Calculated properties

At the r2SCAN meta-GGA level, Si: silicon with 2 B added and 3 Si removed, in charge state −1, structure 436ba7 shows an energy referenced to the starting point of -0.32 eV.